First-principles data

## gas-phase dissociative ionization e⁻ + tmeda → (CH3)2NCH2CH2N(CH2)CH3 + H⁺ + 2 e⁻, parent molecule: tetramethylethylenediamine
CCSD(T)//ωB97X-D3(BJ) results
reaction threshold energy from thermochemistry at 0 K: 17.50 eV

## gas-phase ion-pair process e⁻ + RuH(PF₃) → RuH⁺ + PF₃⁻ + e⁻
B2GP-PLYP-D3(BJ)//ωB97X-D3(BJ) results
remark: not checked against measurements; a ground state's spin is unsure
reaction threshold energy from thermochemistry at 0 K: 10.77 eV